Simulation summary

- gas-phase dissociative ionization e⁻ + ScCl2(NMe2) → ScCl(NMe2)⁺ + Cl + 2 e⁻: r2SCAN-D4//ωB97X-D3(BJ) (remark: not checked against measurements) thermodynamic threshold (T = 0 K) 11.32 eV
- formation of Cl⁻ and neutral ScCl₂(thf) by DEA to ScCl₃(thf) in the gas phase, thf: tetrahydrofuran: B2GP-PLYP-D3(BJ)//ωB97X-D3(BJ) (remark: not checked against measurements) thermodynamic threshold (T = 0 K) 1.86 eV
- gas-phase dissociative ionization e⁻ + FeCpMe(CO)2 → FeCpMe(CO) + CO⁺ + 2 e⁻: PBE0-D3(BJ)//ωB97X-D3(BJ) (remark: not checked against measurements) thermodynamic threshold (T = 0 K) 15.27 eV
- gas-phase DEA pathway from Co(CF₃)(CO)₃ to the fragment anion CF₃⁻ and its neutral counterpart Co(CO)₃: ωB97M-V//ωB97X-D3(BJ) (remark: not checked against measurements; the double hybrid and the other functionals disagree; a ground state's spin is unsure) thermodynamic threshold (T = 0 K) 0.24 eV
- the gas-phase dissociative ionization e⁻ + CrO2(OH)(OiPr) → CrO2(OiPr) + OH⁺ + 2 e⁻: PBE0-D3(BJ)//ωB97X-D3(BJ) (remark: not checked against measurements; the double hybrid and the other functionals disagree) thermodynamic threshold (T = 0 K) 16.26 eV
- gas-phase dissociative electron attachment e⁻ + Hf(NMe2)3(NSi2H6) → Hf(NMe2)2(NSi2H6) + NMe2⁻: B2GP-PLYP-D3(BJ)//ωB97X-D3(BJ) (remark: not checked against measurements) thermodynamic threshold (T = 0 K) 3.78 eV
- gas-phase ion-pair formation e⁻ + W(OMe)3 → W(OMe)2⁺ + OCH3⁻ + e⁻: CCSD(T)//ωB97X-D3(BJ) (remark: not checked against measurements) thermodynamic threshold (T = 0 K) 8.62 eV
- gas-phase ion-pair formation e⁻ + SnMe3(NHMe) → SnMe2(NHMe)⁺ + CH3⁻ + e⁻: CCSD(T)//ωB97X-D3(BJ) (remark: not checked against measurements) thermodynamic threshold (T = 0 K) 8.87 eV
- gas-phase ion-pair dissociation e⁻ + TaCl₅(NH₃) → TaCl₄(NH₃)⁺ + Cl⁻ + e⁻: CCSD(T)//ωB97X-D3(BJ) (remark: not checked against measurements) thermodynamic threshold (T = 0 K) 6.92 eV
- gas-phase dissociative electron capture by ZrCl₃(CF3COCHCOCF3) yielding CF3COCHCOCF3⁻ and neutral ZrCl₃, hfac: hexafluoroacetylacetonato: r2SCAN-D4//ωB97X-D3(BJ) (remark: not checked against measurements) thermodynamic threshold (T = 0 K) 1.04 eV
- the gas-phase dissociative ionization e⁻ + Se(NH2)(NEt2) → Se(NH2)⁺ + NEt2 + 2 e⁻: B2GP-PLYP-D3(BJ)//ωB97X-D3(BJ) (remark: not checked against measurements) thermodynamic threshold (T = 0 K) 10.48 eV
- gas-phase dissociative ionization e⁻ + VCl3(OSiMe3) → VCl2(OSiMe3)⁺ + Cl + 2 e⁻: B2GP-PLYP-D3(BJ)//ωB97X-D3(BJ) (remark: not checked against measurements) thermodynamic threshold (T = 0 K) 11.26 eV
- gas-phase dissociative electron attachment e⁻ + CoCp(CO)(py) → CoCp(py)⁻ + CO, py: pyridine: B2GP-PLYP-D3(BJ)//ωB97X-D3(BJ) (remark: not checked against measurements; a ground state's spin is unsure; spin-contaminated) thermodynamic threshold (T = 0 K) -0.07 eV
- the gas-phase dissociative ionization e⁻ + PtCl2(PMe3) → PtCl2⁺ + PMe3 + 2 e⁻: B2GP-PLYP-D3(BJ)//ωB97X-D3(BJ) (remark: not checked against measurements) thermodynamic threshold (T = 0 K) 13.81 eV
- the gas-phase ion-pair formation e⁻ + SbMe2(OSiMe3) → SbMe(OSiMe3)⁺ + CH3⁻ + e⁻: CCSD(T)//ωB97X-D3(BJ) (remark: not checked against measurements) thermodynamic threshold (T = 0 K) 9.54 eV
- gas-phase dissociative electron attachment e⁻ + Zr(NHtBu)(OMe)3 → Zr(OMe)3 + NHtBu⁻: ωB97M-V//ωB97X-D3(BJ) (remark: not checked against measurements) thermodynamic threshold (T = 0 K) 3.28 eV
- gas-phase dissociative ionization e⁻ + Nb(NtBu)Br → NbBr + NtBu⁺ (rearranged) + 2 e⁻: CCSD(T)//ωB97X-D3(BJ) (remark: not checked against measurements; some of this molecule's thresholds have a large triples correction) thermodynamic threshold (T = 0 K) 11.92 eV
- the gas-phase ion-pair formation e⁻ + MnCp(CO)2(OH2) → MnCp(CO)(OH2)⁻ (as loosely held pieces) + CO⁺ + e⁻: r2SCAN-D4//ωB97X-D3(BJ) (remark: not checked against measurements; the double hybrid and the other functionals disagree) thermodynamic threshold (T = 0 K) 14.84 eV
- the gas-phase dissociative ionization e⁻ + PtHMe(cod) → PtHMe + cod⁺ + 2 e⁻, cod: 1,5-cyclooctadiene: PBE0-D3(BJ)//ωB97X-D3(BJ) (remark: not checked against measurements) thermodynamic threshold (T = 0 K) 11.01 eV
- gas-phase dissociative ionization e⁻ + TiCpF2 → TiF2⁺ + Cp + 2 e⁻: CCSD(T)//ωB97X-D3(BJ) (remark: not checked against measurements) thermodynamic threshold (T = 0 K) 12.26 eV
- gas-phase dissociative ionization e⁻ + SnMe(NMe2) → SnMe + NMe2⁺ (rearranged) + 2 e⁻: B2GP-PLYP-D3(BJ)//ωB97X-D3(BJ) (remark: not checked against measurements) thermodynamic threshold (T = 0 K) 8.52 eV
- gas-phase ion-pair dissociation e⁻ + LaCl₃(CO) → LaCl₂(CO)⁺ + Cl⁻ + e⁻: ωB97M-V//ωB97X-D3(BJ) (remark: not checked against measurements) thermodynamic threshold (T = 0 K) 7.60 eV
- gas-phase dissociative ionization e⁻ + Mg(EtCp)(OH) → Mg(OH) + EtCp⁺ + 2 e⁻: ωB97M-V//ωB97X-D3(BJ) (remark: not checked against measurements; a ground state's spin is unsure) thermodynamic threshold (T = 0 K) 11.41 eV
- gas-phase dissociative electron attachment e⁻ + Mg(SiMe3)2 → Mg(SiMe3)⁻ + SiMe3: PBE0-D3(BJ)//ωB97X-D3(BJ) (remark: not checked against measurements) thermodynamic threshold (T = 0 K) 1.30 eV
- gas-phase dissociative electron attachment e⁻ + MoCpH(CO) → MoCp(CO) + H⁻: CCSD(T)//ωB97X-D3(BJ) (remark: not checked against measurements; some of this molecule's thresholds have a large triples correction; a ground state's spin is unsure) thermodynamic threshold (T = 0 K) 2.06 eV
- gas-phase ion-pair formation e⁻ + RhCp(NCMe) → RhCp⁻ + MeCN⁺ + e⁻, NCMe: acetonitrile: B2GP-PLYP-D3(BJ)//ωB97X-D3(BJ) (remark: not checked against measurements) thermodynamic threshold (T = 0 K) 13.36 eV
- F atom elimination from TaFCl₄ upon gas-phase electron capture to leave the TaCl₄⁻ anion: CCSD(T)//ωB97X-D3(BJ) (remark: not checked against measurements; a ground state's spin is unsure) thermodynamic threshold (T = 0 K) 3.54 eV
- gas-phase dissociative ionization e⁻ + SiCl(NMe2)2 → SiCl(NMe2) + NMe2⁺ (rearranged) + 2 e⁻: PBE0-D3(BJ)//ωB97X-D3(BJ) (remark: not checked against measurements) thermodynamic threshold (T = 0 K) 7.86 eV
- gas-phase dissociative electron attachment e⁻ + PMe2(NiPr2) → PMe(NiPr2)⁻ + CH3: ωB97M-V//ωB97X-D3(BJ) (remark: not checked against measurements) thermodynamic threshold (T = 0 K) 2.43 eV
- gas-phase ion-pair formation e⁻ + GeH(OMe)3 → GeH(OMe)2⁻ + OCH3⁺ (rearranged) + e⁻: CCSD(T)//ωB97X-D3(BJ) (remark: not checked against measurements) thermodynamic threshold (T = 0 K) 9.07 eV
- gas-phase dissociative electron attachment e⁻ + PtMe2(PMe3) → PtMe(PMe3) + CH3⁻: r2SCAN-D4//ωB97X-D3(BJ) (remark: not checked against measurements) thermodynamic threshold (T = 0 K) 2.61 eV
- gas-phase dissociative electron attachment e⁻ + MnCp(C2H4)(CO)2 → Mn(C2H4)(CO)2 + Cp⁻: ωB97M-V//ωB97X-D3(BJ) (remark: not checked against measurements; the double hybrid and the other functionals disagree) thermodynamic threshold (T = 0 K) 1.89 eV